Task: estimate the HSE06 hybrid DFT result for NiPdZn2As2 (P-4m2).
Answer: atomic volume 16 Å³ per atom

Q: What does DFT (PBEsol) give for Ge2STe (Cm) (+0.5% biaxial strain in the (001) plane)?
A: The first-shell Te bond distance (max.) is 3.136 angstrom and the strain along the (001) plane normal is -0.397 %.

Q: What does PET-OMat-S (machine-learned potential) give for CaTiNiAs2 (I-4m2)?
A: The atomic volume is 19 Å³ per atom.

Q: What does DFT (PBEsol) give for Ca2ScAg3 (P4/mmm) (remark: without LO-TO splitting)?
A: The highest Γ-point phonon frequency is 187 cm^-1.

Task: estimate the DFT (PBEsol) result for TiAlSi (P3212).
Answer: density of states within about 0.2 eV of the Fermi energy 0.780 states/eV per atom

Task: estimate the r2SCAN meta-GGA result for Na2HgSe2 (I4/mmm) (-1.6% biaxial strain in the (001) plane).
Answer: lattice parameter a 4.176 angstrom, lattice constant c 16.41 angstrom, ρ_calc 4.694 g/cc, mean NN distance 2.646 angstrom, min. Na–1NN distance 2.967 angstrom and first-shell Na bond distance (max.) 3.049 angstrom

Q: What does DFT (PBEsol) give for CdHgS2 (P-4m2) (m/n superlattice, m = 1, n = 1)?
A: The isotropic average of the lattice thermal conductivity tensor at room temperature is 2.317 W m-1 K-1, the lattice thermal conductivity perpendicular to the c axis at room temperature is 2.549 W m-1 K-1, the κ_ph ∥ c at room temperature is 1.851 W m-1 K-1 and the Tr(κ_L)/3 at room temperature with zero isotopic mass variance is 2.343 W m-1 K-1.

Q: What does r2SCAN meta-GGA give for Sc6In3PN2 (C2/m)?
A: The lowest zone-center optical phonon frequency (negative if imaginary) is 79.69 cm^-1.

Task: estimate the PBEsol+DMFT result for Ir3RhP4S4 (R3).
Answer: long-time d-shell moment in the paramagnet (maximum over sites) 0.034 μ_B and max. d-shell μ_inst 1.166 μ_B

Task: estimate the PET-MAD-S 1.6 (machine-learned potential) result for In2Al2PSb3 (P3m1).
Answer: ΔE_f -0.3 eV/atom

Q: What does HSE06 hybrid DFT give for Ag2H6N2IBr (Pm)?
A: The calculated E_g^dir is 3.359 eV.

Q: What does PET-OMat-S (machine-learned potential) give for K3NbSe4 (I-43m) (remark: without LO-TO splitting)?
A: The highest Γ-point phonon frequency is 296 cm^-1.